First-principles data

PET-OMat-S (machine-learned potential) gives the $\mathrm{Cu_{Ni}}$ defect (next to 8 Al and 6 Ni) in tetragonal RuNi$_{3}$Al$_{4}$ (P4/mmm, No. 123) (1 in 12) a substitution energy of 0.80 eV.
HSE predicts that a (100)-oriented tetragonal Na$_{2}$MgSnSe$_{4}$ surface (I-4, No. 82) (13.8 Å film) (remark: doubtful: it includes the strain energy of another functional's geometry) has a surface energy of 0.31 J/m2.
rev-vdW-DF2 predicts that rhombohedral Ca$_{4}$Pt$_{4}$Si$_{3}$Ge (R3, No. 146) (remark: doubtful: it includes the strain energy of another functional's geometry) has an energy of mixing from CaPtSi and CaPtGe in the P213 structure of -2.194 meV/atom.
r²SCAN gives monoclinic CoNi$_{2}$Sn$_{4}$ (C2/m, No. 12) a lattice constant a of 12.21 Å, a lattice constant b of 4.014 Å, a lattice constant c of 5.217 Å, a density of 8.762 g/cm³, a mean distance to the nearest neighbour of 2.561 Å and a β of the conventional cell of 105.1 °.
vdW-DF-cx predicts that I substituting for Te (site 3 of 6) in a sheet of SnSb3Te6 (1 in 12) (remark: doubtful) has a density of states within about 0.4 eV of the Fermi level of 0.349 states/eV per atom.
HISS predicts that a (010)-oriented monoclinic Sr$_{2}$AlGeP surface (P2$_{1}$/m, No. 11) (8.5 Å film) has a theoretical band gap of 0.75 eV.
SOGGA predicts that orthorhombic CsK$_{2}$CdF$_{5}$ (Immm, No. 71) has a theoretical band gap of 4.31 eV.
HSE12s gives hexagonal Y$_{5}$Sn$_{3}$ (P6$_{3}$/mcm, No. 193) a density of states within about 0.4 eV of the Fermi level of 0.499 states/eV per atom.